Calculated properties

According to PBEsol, intermetallic Cr$_8$Ir (I4/mmm) has an energy of formation of 0.03 eV per atom.
According to HSE06, tetragonal strontium tin oxide (I4/mcm) has an energy of formation of -2.31 eV per atom.
According to r²SCAN, BeHgGe2P4 (I-4) has an energy of formation of -0.13 eV per atom.
At the SCAN level, Hg$_3$Zn$_3$Se$_5$Te (P3m1) (remark: doubtful: it includes the strain energy of another functional's geometry) shows an energy of formation of -0.41 eV per atom.
At the OFR2 level, A15 V$_3$Rh shows an energy of formation of -0.34 eV per atom.
At the HSE06+D3(BJ) level, C$_{17}$H$_{10}$N$_5$O$_8$Se$_4$ (P$\bar{1}$) (remark: doubtful: it includes the strain energy of another functional's geometry) shows an energy of formation of -0.04 eV per atom.
At the RPA@r2SCAN level, Li2BrI (P4/mmm) (remark: doubtful: it includes the strain energy of another functional's geometry) shows an energy of formation of -1.67 eV per atom.
At the r2SCAN-L level, SiC (P3m1) shows an energy of formation of -0.30 eV per atom. In the lab, SiC (phase not stated) shows a formation enthalpy of -65.3 kJ/mol (298 K, marked uncertain).
At the r²SCAN level, chromium hafnium niobium nitride (CrHf$_2$NbN$_4$) (I$\bar{4}$m2) shows an energy of formation of -1.50 eV per atom.
At the rev-vdW-DF2 level, tantalum tungsten titanium sulfide (TaWTiS$_6$) (Cm) shows an energy of formation of -1.14 eV per atom.
At the PET-OMat-S (machine-learned potential) level, Al2GaInN3P (Ima2, orthorhombic) shows an energy of formation of -0.51 eV per atom.
According to rVV10, C$_6$H$_4$ClN$_3$ (Fdd2) has an energy of formation of 0.09 eV per atom.
At the r2SCAN+D4 level, copper silver aluminum oxide (Cu$_3$AgAl$_4$O$_8$) (R$\bar{3}$m) shows an energy of formation of -2.28 eV per atom.
According to HSE06, intermetallic IrRhZnAl (P4$_2$22) (remark: doubtful: it includes the strain energy of another functional's geometry) has an energy of formation of -0.88 eV per atom.
At the MACE-MPA-0 (machine-learned potential) level, thortveitite-type scandium digermanate shows an energy of formation of -2.71 eV per atom.
At the PBEsol+D3 level, In$_2$Al$_2$PAs$_3$ (Cmmm) (remark: doubtful: it includes the strain energy of another functional's geometry) shows an energy of formation of -0.11 eV per atom.
At the PBEsol level, C9Si7 (P3m1) shows an energy of formation of 0.46 eV per atom.
According to SevenNet-0 (machine-learned potential), thallium zinc tin selenide (Tl$_2$ZnSnSe$_4$) (I$\bar{4}$2m) has an energy of formation of -0.48 eV per atom.
At the MACE-MPA-0 (machine-learned potential) level, cadmium magnesium selenide (Cd$_4$MgSe$_5$) (I$\bar{4}$) shows an energy of formation of -0.76 eV per atom.
At the r²SCAN level, Ti$_2$CN (P$\bar{3}$m1) (P$\bar{3}$m1 configuration, 33% heteroatomic pairs) shows an energy of formation of -1.31 eV per atom.
According to r2SCAN+SOC, Ba$_4$Sb$_2$S (I4/mmm) has an energy of formation of -1.51 eV per atom.
According to PET-OMat-S (machine-learned potential), Ce2PdPt5Al4 (Cmmm) has an energy of formation of -1.01 eV per atom.
At the r²SCAN level, CaTaNO2 (P4/mmm) shows an energy of formation of -2.56 eV per atom.
According to rev-vdW-DF2, zirconium molybdenum selenide (ZrMo$_3$Se$_8$) (R$\bar{3}$m) has an energy of formation of -0.63 eV per atom.
At the HSE06 level, strontium tantalum nitride (Sr$_3$TaN$_3$) (Cmcm) shows an energy of formation of -0.97 eV per atom.
At the r²SCAN level, intermetallic Rh$_6$NiCu (C2/m) shows an energy of formation of 0.02 eV per atom.
At the LDA level, intermetallic ScMnPt$_2$ (P4/mmm) shows an energy of formation of -0.73 eV per atom.
At the r²SCAN level, scandium palladium antimonide (ScPd$_6$Sb) (P4/mmm) shows an energy of formation of -0.63 eV per atom.
According to rVV10, C$_{26}$H$_{12}$Cl$_4$GaS$_{14}$ (P2$_1$/m) has an energy of formation of -0.08 eV per atom.
According to HSE06, intermetallic Co$_6$NiTa$_2$V$_2$ (P3m1) has an energy of formation of 0.28 eV per atom.
According to LDA, Hf$_4$Te$_5$S$_3$ (Cm) (remark: doubtful: it includes the strain energy of another functional's geometry) has an energy of formation of -1.11 eV per atom.
At the PBEsol level, ZrGe$_5$As$_8$ (I$\bar{4}$) shows an energy of formation of 0.04 eV per atom.